Simulation summary

formula; case; theory; remark; result
amorphous 5:1:3 indium-gallium-zinc oxide; "O atom (bonded to 2 In and 2 Zn; 3.28 Å from the defect) at an O vacancy holding one H (charge +1; as H on metal; the missing O was bonded to 2 In and 2 Zn; nearest metals Zn at 1.7 Å, In at 2.5 Å, In at 2.7 Å, Zn at 2.8 Å and Ga at 3.1 Å)"; r2SCAN; "such values missed their lab check; a learned potential made the glass; includes a lasting rearrangement of the glass"; "oxygen-17 quadrupolar coupling C_Q 3.22 MHz; asymmetry parameter of the nuclear quadrupole interaction 0.42"
Ga-Zn-O in the amorphous phase (Ga:Zn at. ratio 2:1); "nearest metal to an H on metal at an O vacancy holding one H (charge -1; with two electrons trapped on metals)"; HSE06 ΔSCF on r2SCAN geometries; "not checked against measurements; a learned potential made the glass; without the cell's charged background, about 0.2 eV higher per unit of positive charge; most sites are probably less stable than at charge +1"; "mean shift in Ga 2p core-electron binding energy (ΔCEBE) across 4 sites where the atom is gallium, measured from that element's average in the defect-free film -0.43 eV; lower end of the range of Ga 2p binding-energy shifts ΔE_b at 4 Ga sites (zero at the Ga mean of the film without defects) -0.89 eV; highest Ga 2p core-level shift among 4 Ga sites, relative to the mean Ga 2p binding energy of the defect-free film 0.00 eV"
a bilayer of GaSe-type In2SSe (Se-In-In-S from the bottom) on InSe in AbbA BaaB stacking; sites lettered from the bottom, anions in capitals, strained to a common lattice; optB86b-vdW; not checked against measurements; "out-of-plane potential difference (top minus bottom, in vacuum) -231.0 mV; interlayer shear mode of rigid layers 12.1 cm⁻¹; layer-breathing mode (LBM) frequency for rigid layers 24.7 cm⁻¹"
cleavage of fluorine from surface-bound SiF2, with SiF and F both staying adsorbed, on tetragonal WSi2(112) terminated by silicon; -; harmonic transition-state theory on rev-vdW-DF2; "this method missed its lab check on barriers; the surface itself rearranges"; "decadic logarithm of the forward rate coefficient in s⁻¹ at 200 °C 5.0; decadic logarithm of the forward rate coefficient in s⁻¹ at 300 °C 6.3; decadic logarithm of the forward rate coefficient in s⁻¹ at 400 °C 7.2; log₁₀(k_−1/s⁻¹), reverse step, per site with θ = 1 for each reacting adsorbate, T = 300 °C 5.2; log10 of the reactive sticking probability at 300 °C 0.0"